Simulation summary

r²SCAN run on La2Pt3AuGa4 (space group P-4m2) finished: interband ε2 (0.5 eV) = 97, interband ε2 (0.75 eV) = 56, interband ε2 (1 eV) = 38, interband ε2 (1.25 eV) = 27, interband ε2 (1.5 eV) = 18, interband ε2 (2 eV) = 12
r²SCAN run on Sr2Pd4AuSn3 (space group #115) finished: states at the Fermi level = 0.45 per eV per atom
r²SCAN+rVV10 run on 12R-PbI2 finished: hole mass (in the ab plane) = 1.3 m_e, hole mass (along c) = 0.81 m_e
r²SCAN shifted to the HSE06 gap run on SrSnGeO5 (space group C2/c) finished: refractive index at long wavelengths = 1.80, electronic permittivity = 3.26, refractive index at 589 nm = 1.83, birefringence at long wavelengths = 0.037, birefringence at 589 nm = 0.038, Abbe number = 44